(100)-oriented Hf₂CrSi₂ surface (P4/mbm), 16.0 Å thin film by HSE06 (remark: doubtful: it includes the strain energy of another functional's geometry) → surface energy σ 1.44 J m⁻²
Mg₃CdSn₂O₈ (C2/m), neutral V_Mg center (4-fold site), cell size N_atoms = 28 by TPSS (remark: doubtful: the moment doesn't fit the electron count, so bands are partly filled on this k-mesh) → total magnetization of the cell 1.042 Bohr magnetons, max. atomic spin moment m_s 0.277 Bohr magnetons